DFT results

Crystal; Case; Functional; γ_surf [J/m^2]
(11-20) wurtzite HgSe surface; 6.6 Å thick film; PET-MAD-S 1.6+D3(BJ) (machine-learned potential); 0.3